First-principles data

With r²SCAN, we obtain for a neutral Mg vacancy in MgAlON (Pca21) (Mg-rich) a formation energy of 6.67 eV.
Calculations on a nitrogen-on-oxygen substitution in Cd2Na14O9 (#147) (6g (0.04, 0.69, 0.66)) with r2SCAN with HSE06 band edges yield a transition level above valence band (+1/0) of 0.83 eV, a transition level below conduction band (+1/0) of 2.05 eV, a transition level above valence band (0/-1) of 2.56 eV and a transition level below conduction band (0/-1) of 0.33 eV.
Calculations on a nitrogen-on-arsenic substitution in As2Hf2IrRh (#6) (Wyckoff position 1b at (0.12, 0.5, 0.88), most favourable chemical potential limit for the defect) with r2SCAN with HSE06 band edges yield a formation energy with Fermi level in mid gap of 5.90 eV.
With r2SCAN with HSE06 band edges, we obtain for a samarium-on-copper substitution in 2H-AlCuO2 (#194) an emission width at 300 K (hole capture at charge +1) of 0.43 eV.